Simulation summary

PBEsol run on PuNTe (space group #129), biaxially strained by +1% in the (001) plane finished: lattice strain perpendicular to the (001) planes = -1.191 %